Simulation summary

compound  space group  system  functional  result
VAlO4  Cmmm  -  PW91  average volume per atom 9.6 Å³/atom
NiZn2MoO6  R3  -  PBE+U  E_f -1.72 eV per atom
ordered GaP0.5As0.25Sb0.25  Pmm2  -  PBE  E_f -0.29 eV per atom
Ta2NbZrSi2  Amm2  at 6 GPa  LDA  density of states within about 0.2 eV of the Fermi energy 0.675 states/eV per atom